First-principles data

formula & system & functional & remark & reaction energy to the adsorbed products, relative to the separated reactants [eV] & E(separated products) − E(separated reactants) [eV] \\
\hline
non-crystalline HfO$_{2}$ with 6.7 surface OH groups per square nanometer & reaction O-H* + Hf(NMe2)4 → O-Hf(NMe2)3* + HNMe2 (Hf(NMe2)4 = tetrakis(dimethylamido)hafnium) at a full inhibitor layer of butylamine (bound by BuNH2 + OH* → C4H10N* + H2O; 4.2 per nm²), 1.19 nm² supercell & rev-vdW-DF2//r²SCAN+rVV10 & not checked against measurements; a surface atom is drawn up, over an unknown barrier; one patch of a glass that a learned potential made & 1.31 & 1.13 \\